Calculated properties

K$_2$Au$_2$ZrTe$_4$ (space group C2, No. 5)
functional: HLE16
remark: doubtful
hole effective mass (harmonic mean over directions): 0.739 m_0

PbZrO$_3$ (lead zirconate) (space group R$\bar{3}$c, No. 167), +4.5% shear strain between [1-100] and [0001]
functional: WC
remark: doubtful
hole effective mass (harmonic mean over directions): 0.805 m_0